With r2SCAN, we obtain for a Ga atom (bonded to 5 O; 2.49 Å from the defect) at interstitial H (charge -1; as a hydroxyl; nearest metals Ga at 2.4 Å, Ga at 2.5 Å, Ga at 2.6 Å, Ga at 3.0 Å and In at 3.1 Å) in amorphous InGaZnO_x (In/Ga/Zn molar ratio 1/4/1) (remark: such values missed their lab check; a learned potential made the glass; metals trap two of the electrons, and in HSE06 such forms are almost never as stable as charge +1) a quadrupole coupling C_Q of ⁷¹Ga of 14.4 MHz and a field-gradient asymmetry η of 0.70.
Calculations on a Ga atom (neighbours O at 1.83, 1.87, 1.87 and 2.29 Å; H at 1.73 Å; nearest metal Ga at 3.09 Å; 1.73 Å from the defect) at an O vacancy holding two H (charge +2; as one H on metal and a hydroxyl; the missing O was bonded to 3 Ga; nearest metals Ga at 1.9 Å, Ga at 2.0 Å, Ga at 2.4 Å, In at 3.3 Å and Ga at 3.3 Å) in amorphous ternary oxide containing indium and gallium in a mole ratio of 1 to 1 with HSE06 on r²SCAN geometries (remark: such values missed their lab check; a learned potential made the glass) yield a quadrupole coupling C_Q of ⁷¹Ga of 10.0 MHz and a field-gradient asymmetry η of 0.58.